{"compound": "BaSrLa2N2O2", "space_group": "R3m", "system": "1 + 1 superlattice", "method": "AM05", "remark": "doubtful: it includes the strain energy of another functional's geometry", "formation energy [eV atom⁻¹]": -2.11}
{"compound": "V-Fe-Pt compound VFePt2", "space_group": "No. 123", "method": "DFT-PBEsol", "remark": "doubtful", "formation energy [eV atom⁻¹]": -0.44}
{"compound": "TaCoNiAl", "space_group": "F-43m", "system": "1 + 1 superlattice", "method": "PET-OMat-S (machine-learned potential)", "formation energy [eV atom⁻¹]": -0.43}
{"compound": "V-Fe-Ru compound V2FeRu", "space_group": "No. 51", "system": "4/4 superlattice", "method": "PET-OMat-S (machine-learned potential)", "formation energy [eV atom⁻¹]": -0.17}
{"compound": "ZnAsP", "space_group": "R3m", "method": "RPA@r2SCAN", "remark": "doubtful: it includes the strain energy of another functional's geometry", "formation energy [eV atom⁻¹]": 0.18}
{"compound": "Sc-Ag-Cu compound Sc2AgCu", "space_group": "No. 63", "method": "rMS-RPBEl", "remark": "doubtful: it includes the strain energy of another functional's geometry", "formation energy [eV atom⁻¹]": -0.30}
{"compound": "tungsten diboride (WB2)", "space_group": "No. 166", "method": "vdW-DF3-opt1", "remark": "doubtful: it includes the strain energy of another functional's geometry", "formation energy [eV atom⁻¹]": -0.36}
{"compound": "orthorhombic TiPd martensite", "method": "DFT-r2SCAN", "formation energy [eV atom⁻¹]": -0.55}
{"compound": "TiNbMoRu4Ag", "space_group": "No. 99", "system": "2/2 superlattice", "method": "DFT-PBEsol", "formation energy [eV atom⁻¹]": -0.09}
{"compound": "Ag-Pt compound Ag2Pt", "space_group": "No. 164", "method": "SCAN+rVV10", "remark": "doubtful: it includes the strain energy of another functional's geometry", "formation energy [eV atom⁻¹]": -0.04}
{"compound": "Zr-Ta-V compound ZrTaV4", "space_group": "No. 216", "system": "1/1 superlattice", "method": "vdW-DF3-opt1", "formation energy [eV atom⁻¹]": -0.01}
{"compound": "LaNiSnSi", "space_group": "Cmcm", "method": "DFT-r2SCAN", "formation energy [eV atom⁻¹]": -0.77}